{"formula": "Mg5In", "sg": "R32", "case": "(10-10) surface, 4.7 Å film", "xc": "r2SCAN", "surface energy [J/m^2]": 0.79}